First-principles data

TiCsBr3 [C2/m, monoclinic]; r2SCAN+U+rVV10; band gap pressure coefficient -76.6 meV/GPa; calculated band-gap deformation potential dE_g/d ln V 1.41 eV; calculated volume deformation potential of the minimum direct band gap 1.35 eV; relative change in magnetic moment per unit volumetric strain, (dM/M)/(dV/V) 0.03; bulk modulus (K) 18.4 GPa